Computed values

TiPt2Se3Te3 in No. 157
functional: r2SCAN-L
remark: doubtful: it includes the strain energy of another functional's geometry
enthalpy of formation: -0.54 eV/atom

Cs2PbZn2S4 in C2/m
functional: SCAN
remark: doubtful: it includes the strain energy of another functional's geometry
enthalpy of formation: -1.06 eV/atom

LiYbMn2P2 in No. 164
functional: r2SCAN+rVV10
remark: not the ground state; doubtful
enthalpy of formation: -0.65 eV/atom

TiBi2FeO6 in R3
functional: optPBE-vdW
enthalpy of formation: -1.90 eV/atom